According to PBEsol, CrRu4Ga3 (I4/mmm) (remark: the magnetic order is undecided) has a largest atomic moment of 1.22 μB, a magnetisation of 0.10 T, a size of the spin polarisation at Fermi level of 36 % and a lead of parallel spins over the best other order of 4 meV per magnetic atom.
According to r2SCAN+U, Zn3CoO4 (P3m1) has a largest atomic moment of 2.46 μB, a magnetisation of 0.00 T and a lead of parallel spins over the best other order of -46 meV per magnetic atom.